Task: estimate the MACE-MPA-0 (machine-learned potential) result for MgLuAlO4 (Imma).
Answer: ΔHf -3.20 eV/atom